Calculated properties

At the DFT (PBE) level, RuFe in Pm-3m shows a density of 10.04 g/cm³, a mean distance to the nearest neighbour of 2.564 Å, a lattice constant a of 2.960 Å and a shortest distance from Ru to another atom of 2.564 Å.
According to GFN1-xTB (tight binding), GeSi2 in P3m1, No. 156 ((11-20) plane strained biaxially by -0.8%) has an energy relative to the unstrained cell of 1.460 meV/atom and a mean in-plane stress, positive in tension of -1.285 GPa.
According to GFN1-xTB (tight binding), PdNi3Si4 in Pm, No. 6 ((100) plane strained biaxially by +1%) (remark: doubtful: it relaxed to a cell whose proportions differ from the given one's by over 8%) has an energy relative to the unstrained cell of 1.162 meV/atom and a mean in-plane stress, positive in tension of 1.033 GPa.
According to rev-vdW-DF2, CuSn2ZnO4 in P4mm, No. 99 has a density of states within about 0.2 eV of the Fermi level of 0.205 states/eV per atom.